DFT results

compound  case  functional  remark  IAO partial charge on In in the ground state [e]
amorphous SiO2 on amorphous InGaZnO4  In atom (bonded to 5 O at 2.02 to 2.15 Å; 4.2 Å from the defect's centre; 4.7 Å into the amorphous InGaZnO4 from the interface) at interstitial O (charge +1; spin moment 1 μB; 2.7 Å into the amorphous InGaZnO4 from the interface) in a stack  DFT-HSE06  one small model of the interface; includes a wider rearrangement of the stack  1.18
a-Al2O3-coated a-InGaZnO4  In atom (bonded to 5 O at 2.04 to 2.46 Å; 2.9 Å from the defect's centre; 1.0 Å into the amorphous InGaZnO4 from the interface) at an O vacancy with added H (charge +3; 1.6 Å into the amorphous InGaZnO4 from the interface) in a stack  DFT-HSE06  one small model of the interface; includes a wider rearrangement of the stack; an unsure alignment; atoms move off their sites; the passivant doesn't stay bonded at the defect  1.27